Computed values

HSE06 on r²SCAN geometries predicts that an O atom (of a hydroxyl; neighbours In at 2.17 Å (which has 6 O), In at 2.21 Å (6 O), In at 2.34 Å (6 O); H at 1.007 Å; 1.01 Å from the defect) at interstitial H (charge -1; as a hydroxyl; nearest metals In at 2.4 Å, In at 2.6 Å, In at 2.7 Å, In at 2.8 Å and Ga at 3.1 Å) in indium gallium oxide (amorphous, 2 In per 1 Ga) (remark: such values missed their lab check; a learned potential made the glass; metals trap two of the electrons, and in HSE06 such forms are almost never as stable as charge +1) has an oxygen-17 quadrupolar coupling C_Q of -3.59 MHz and an EFG asymmetry parameter η of 0.78. r²SCAN gives an O atom (bonded to 1 Ga and 3 Zn; 3.84 Å from the defect) at interstitial H (charge -1; as H on metal; nearest metals In at 1.8 Å, Zn at 2.0 Å, Zn at 2.5 Å, Ga at 3.2 Å and Zn at 3.2 Å) in amorphous phase of InGaZnO₄ (270 K/ps quench) (remark: such values missed their lab check; a learned potential made the glass; usually not the lowest form at this charge; includes a lasting rearrangement of the glass) an oxygen-17 quadrupolar coupling C_Q of 2.38 MHz and an EFG asymmetry parameter η of 0.47. LAK on r²SCAN geometries predicts that an O atom (bonded to 2 Ga and 1 Zn; to 2 Ga and 2 Zn without the defect; 3.64 Å from the defect) at an O vacancy holding two H (charge 0; as two H on metals; the missing O was bonded to 1 In, 2 Ga and 1 Zn; nearest metals Ga at 1.8 Å, Ga at 2.1 Å, In at 2.1 Å, Zn at 2.6 Å and Zn at 3.6 Å) in a-InGaZnO (In:Ga:Zn = 1:2:1) (remark: such values missed their lab check; a learned potential made the glass) has an oxygen-17 quadrupolar coupling C_Q of 3.49 MHz. HSE06 on r²SCAN geometries gives an O atom (bonded to 3 In and 1 Ga; 2.42 Å from the defect) at an O vacancy (charge +2; the missing O was bonded to 3 In; nearest metals In at 2.1 Å, In at 2.2 Å, In at 2.3 Å, In at 3.2 Å and In at 3.3 Å) in a-InGaZnO (In:Ga:Zn = 3:1:1) (remark: such values missed their lab check; a learned potential made the glass) an oxygen-17 quadrupolar coupling C_Q of -3.55 MHz. HSE06 on r²SCAN geometries predicts that an O atom (bonded to 2 In and 2 Zn; 3.15 Å from the defect) at an O vacancy holding two H (charge +2; as one H on metal and a hydroxyl; the missing O was bonded to 4 In; nearest metals In at 2.0 Å, In at 2.1 Å, In at 2.4 Å, In at 2.6 Å and In at 3.5 Å) in amorphous In-Zn oxide (In:Zn = 1:1) (remark: such values missed their lab check; a learned potential made the glass; the sign means little, as η is near 1) has an oxygen-17 quadrupolar coupling C_Q of -1.62 MHz. r²SCAN gives an O atom (bonded to 2 In and 1 Ga; 1.75 Å from the defect) at interstitial H (charge +1; as a hydroxyl; nearest metals In at 2.5 Å, Zn at 2.5 Å, Zn at 2.5 Å, Ga at 2.7 Å and Ga at 3.0 Å) in a-InGaZnO (In:Ga:Zn = 3:1:2) (remark: such values missed their lab check; a learned potential made the glass) an oxygen-17 quadrupolar coupling C_Q of 3.77 MHz and an EFG asymmetry parameter η of 0.55. r²SCAN with semicore states predicts that an O atom (bonded to 2 In and 2 Zn at 1.93 to 2.19 Å) in a-InGaZnO (In:Ga:Zn = 1:1:4) (defect-free quenched configuration #2) (remark: such values missed their lab check; a learned potential made the glass) has an oxygen-17 quadrupolar coupling C_Q of 3.10 MHz. r²SCAN gives an O atom (bonded to 4 Zn at 1.93 to 2.02 Å) in gallium zinc oxide (amorphous, 1 Ga per 2 Zn) (defect-free quenched configuration #2) (remark: such values missed their lab check; a learned potential made the glass) an oxygen-17 quadrupolar coupling C_Q of -2.51 MHz and an EFG asymmetry parameter η of 0.76. LAK on r²SCAN geometries predicts that an O atom (neighbours In at 2.03 Å (which has 5 O), In at 2.09 Å (5 O), In at 2.19 Å (6 O); 2.68 Å from the defect) at an O vacancy (charge +2; the missing O was bonded to 3 In and 1 Ga; nearest metals Ga at 2.1 Å, In at 2.5 Å, In at 2.5 Å, In at 2.6 Å and Zn at 2.8 Å) in amorphous In-Ga-Zn oxide (In:Ga:Zn = 4:1:1) (remark: such values missed their lab check; a learned potential made the glass) has an oxygen-17 quadrupolar coupling C_Q of 4.91 MHz and an EFG asymmetry parameter η of 0.61. HSE06 on r²SCAN geometries gives an O atom (bonded to 2 Ga and 1 Zn; 3.05 Å from the defect) at an O vacancy (charge +2; the missing O was bonded to 1 In and 2 Ga; nearest metals Ga at 2.3 Å, In at 2.3 Å, Ga at 2.8 Å, Ga at 3.2 Å and Ga at 3.2 Å) in a-InGaZnO (In:Ga:Zn = 1:3:2) (remark: such values missed their lab check; a learned potential made the glass; the sign means little, as η is near 1) an oxygen-17 quadrupolar coupling C_Q of 4.54 MHz. r²SCAN gives an O atom (neighbours In at 2.10 Å (which has 5 O), In at 2.11 Å (6 O), In at 2.13 Å (5 O); 2.68 Å from the defect) at interstitial H (charge -1; as H on metal; nearest metals In at 1.8 Å, In at 2.0 Å, In at 2.5 Å, In at 3.3 Å and In at 3.7 Å) in In₂O₃ (amorphous) (remark: such values missed their lab check; a learned potential made the glass; usually not the lowest form at this charge) an oxygen-17 quadrupolar coupling C_Q of 4.58 MHz and an EFG asymmetry parameter η of 0.39. r²SCAN gives an O atom (bonded to 1 In and 2 Ga; 2.85 Å from the defect) at an O vacancy holding one H (charge +1; as H on metal; the missing O was bonded to 1 In and 2 Ga; nearest metals Ga at 1.9 Å, In at 2.5 Å, Ga at 2.9 Å, Ga at 2.9 Å and Ga at 3.3 Å) in amorphous In-Ga-Zn oxide (In:Ga:Zn = 1:4:1) (remark: such values missed their lab check; a learned potential made the glass) an oxygen-17 quadrupolar coupling C_Q of 4.46 MHz and an EFG asymmetry parameter η of 0.35.